With DFT (PBE), we obtain for orthorhombic H1 O1 Sb1 in Fddd, no. 70 (under an applied pressure of 9 GPa) an average volume per atom of 13 Å3/atom.

With DFT-LDA, we obtain for tetragonal Pb2 S1 Te1 in P4/mmm, no. 123 an average volume per atom of 29 Å3/atom.

Calculations on monoclinic Hf4 S1 Se7 in Cm, no. 8 with MACE-MPA-0+D3(BJ) (machine-learned potential) yield an average volume per atom of 24 Å3/atom.

Calculations on hexagonal C2 Hf1 Si1 in P63mc, no. 186 ((0001)-plane biaxial strain: -0.8%) with DFT (PBEsol) yield an average volume per atom of 13 Å3/atom.